First-principles data

Formula; Case; Functional; Remark; Result
COOH adsorbed on the Rh(111) surface with 1.3 preadsorbed acetylacetonate ligands per nm²; 1.57 nm² cell, acac: acetylacetonate; rev-vdW-DF2; "this method missed its lab check on clean surfaces; the clean surface's cell may differ in width"; ΔE_ads relative to the clean surface (positive = weaker adsorption) -0.23 eV
(111) surface of germanium with one Br atop every top-layer Ge atom; etch step Cl2(g) → Cl (on a further Br) + Cl (on a further Ge), with the surface's Ge-Br parted, which frees BrCl (the first reaction of Cl2 near the Ge-Ge back bond of (*Ge)3GeBr), surface unit cell of 1.25 nm²; RPBE//r2SCAN+rVV10; "r2SCAN+rVV10 missed its lab check on barriers; another bond may react more easily"; "activation energy from the adsorbed state 2.32 eV; transition-state energy vs. reactants at infinite separation 2.40 eV; activation energy of the reverse reaction 2.70 eV; overall barrier (largest rise from any state to a later one) 2.40 eV"
a shorted capacitor of tetragonal (P4mm) PbTiO3 (001) between Pt(001) electrodes; 17 cation planes thick, ending in PbO, fcc Pt strained to fit the film, abrupt single-domain model, with Ba in place of all the outermost cations at its top interface, polarized away from the top interface, at the interface that the polarization points toward; r2SCAN+rVV10; not checked against measurements; "film–electrode spacing, measured from the outermost cations to the first electrode plane 2.68 Å; Δz_buckling (first electrode layer) 0.04 Å; areal Bader charge density of the nearer half of the electrode -2.04 e/nm²; mean Bader charge q_Bader of the film's outermost O -1.16 e; signed distance from the film's outermost cation plane to its outermost oxygen atom (outward positive) -0.44 Å"
amorphous In-Ga-Zn oxide (In:Ga:Zn = 1:1:2); Ga atom (bonded to 4 O at 1.83 to 1.91 Å) (the higher in coupling of 2 such), defect-free, quenched sample 8; r2SCAN with semicore states; "such values missed their lab check; a learned potential made the glass"; ⁷¹Ga quadrupole coupling C_Q (eQV_zz/h) -8.3 MHz
rupture of the Si–N bond of Si(OH)3-NHSi(OH)3 (a molecular model of silicon nitride) by the HF2⁻ anion together with the NH4⁺ cation in water; 1 M pre-complexed etchant, +3 explicit H2O, associative route; PBE0-D3(BJ)/SMD//B3LYP-D4; "this method missed its lab check; the change with temperature is unreliable; ωB97M-V's Si-N barriers are far below those from measured etch rates"; log10 of the Eyring rate constant per bond (s⁻¹) at 80 °C and 1 M preassociated etchant 4.1
amorphous 2:1:3 indium-gallium-zinc oxide; "Zn atom (bonded to 4 O; 3.10 Å from the defect) at an O vacancy holding one H (charge -1; as H on metal; the missing O was bonded to 3 In and 1 Zn; nearest metals In at 2.0 Å, Zn at 2.4 Å, In at 2.4 Å, In at 2.5 Å and Zn at 2.9 Å)"; LAK on r2SCAN geometries; "such values missed their lab check; a learned potential made the glass; metals trap two of the electrons, and in HSE06 such forms are almost never as stable as charge +1; includes a lasting rearrangement of the glass"; ⁶⁷Zn quadrupolar coupling constant C_Q 31.2 MHz
P-stacked heterobilayer of GaSe-structured AlSe over HfSe2 with the AbC AbbA stacking sequence; stacking written from the bottom layer up, anion sites capitalized, lattice mismatch fully accommodated by strain; rev-vdW-DF2; not checked against measurements; "Δφ (electrostatic potential in vacuum, above minus below) 102.0 mV; interlayer shear mode (SM) frequency for rigid layers 16.1 cm-1; out-of-plane rigid-layer mode frequency 29.5 cm-1"
aqueous conversion of [Co(C2H7O7P2)(H2O)4]²⁺ (octahedral, singlet, ligand bound by 2 phosphoryl O, protonated at alcohol O and phosphoryl O ×3) to [Co(C2H7O7P2)(H2O)5]²⁺ (octahedral, singlet, ligand bound by 1 phosphoryl O, protonated at alcohol O and phosphoryl O ×3); "balanced by liquid water; ligand, in any protonation state: 1-hydroxyethane-1,1-diphosphonate"; LC-ωPBE-D3(BJ)/SMD//B3LYP-D4 with no outer waters; not checked against measurements; ΔG⦵ at 25 °C 15.3 kJ mol⁻¹